formula & space group & method & ρλ along the worst axis [×10⁻¹⁶ Ω m²] & spin polarization of the current [%] \\
\hline
triclinic rubidium sesquioxide & P1 & r2SCAN meta-GGA & 201 & -100 \\